Compound  Case  Method  Remark  Result
2×1-reconstructed Si(100) slab with both atoms of every dimer singly Cl-terminated  N atom (in C4H12N2Sn; bonded to 2 C and Sn; N-C 1.45 Å, N-Sn 2.02 Å) of reacted Sn(NMe2)4 (split into C4H12Cl2N2Sn (with Cl2 from the slab, with no bond to the surface) and 2 × C2H6N (on Si)), coverage 0.85 per nm²  r²SCAN ΔSCF on r²SCAN+rVV10 geometries  not checked against measurements; other products may be lower  XPS chemical shift of N 1s relative to nitrogen bonded to 2 C and Sn in gaseous tetrakis(dimethylamino)tin -0.03 eV; initial-state contribution to the N 1s core-level shift relative to N bonded to 2 C and Sn in gas-phase Sn(NMe2)4 1.10 eV; final-state (screening) part of the N 1s shift (relative to N bonded to 2 C and Sn in gaseous Sn(NMe2)4) -1.13 eV
dehydrated a-SiO2 (strained, exposed Si sites, 1.4 free OH nm⁻²)  N atom (in C6H16NSi; bonded to 2 C and Si) of reacted SiH3(NiPr2) (split into C6H16NSi (on O) and H (on Si)), coverage 0.69 per nm²  r²SCAN ΔSCF on r²SCAN+rVV10 geometries  not checked against measurements; one small patch, and a learned potential made the glass; the surface is metastable, as it has a lower form; other products may be lower  N 1s core-level shift with respect to gaseous SiH3(NiPr2) (its N bound to 2 C and Si) -0.10 eV; initial-state part of the N 1s shift (relative to N bonded to 2 C and Si in gaseous SiH3(NiPr2)) 0.56 eV; final-state (screening) part of the N 1s shift (relative to N bonded to 2 C and Si in gaseous SiH3(NiPr2)) -0.66 eV